Computed values

(001) surface of tetragonal (P42/nmc) HfO2, indexed on the primitive cell, with water at a chemical potential of -1.0 eV from a free molecule's energy at 0 K, lowest termination found by r2SCAN+rVV10 (remark: not checked against measurements) -> water coverage 7.9 H2O per nm²
(10-10) surface of α (corundum, R-3c) Al2O3, with water at a chemical potential of -1.0 eV from a free molecule's energy at 0 K, lowest termination found by r2SCAN+rVV10 (remark: not checked against measurements) -> water coverage 9.7 H2O per nm²
(101) surface of tetragonal (P42/nmc) Hf0.5Zr0.5O2, indexed on the primitive cell, with water at a chemical potential of -1.5 eV from a free molecule's energy at 0 K, lowest termination found by r2SCAN+rVV10 (remark: not checked against measurements) -> water coverage 2.2 H2O per nm²
the (110) surface of rutile (P42/mnm) TiO2, with water at a chemical potential of -1.0 eV from a free molecule's energy at 0 K, lowest termination found by r2SCAN+rVV10 (remark: not checked against measurements) -> water coverage 5.2 H2O per nm²
(201) surface of antipolar orthorhombic (Pbca) ZrO2, long axis a, with water at a chemical potential of -1.0 eV from a free molecule's energy at 0 K, lowest termination found by r2SCAN+rVV10 (remark: not checked against measurements) -> water coverage 4.0 H2O per nm²